{"formula": "MgRuCoGe", "sg": "F-43m", "case": "(110) surface, 6.3 Å film", "xc": "HSE06", "calculated band gap [eV]": 0.00}
{"formula": "K3ReH6", "sg": "Fm-3m, #225", "xc": "BLYP", "largest single-site spin moment (m_max) [μB]": 1.751}
{"formula": "Nb2W2S3Se5", "sg": "Pm", "case": "neutral W vacancy (next to 2 S and 4 Se), 24-atom cell", "xc": "optB86b-vdW", "D(E) averaged from about 0.4 eV below to about 0.4 eV above E_F [states/eV per atom]": 0.358}
{"formula": "Hf2NbC3", "sg": "P-3m1, #164", "case": "Ti(Hf), substituted fraction x = 1/8", "xc": "HSE12s", "D(E) averaged from about 0.4 eV below to about 0.4 eV above E_F [states/eV per atom]": 0.199}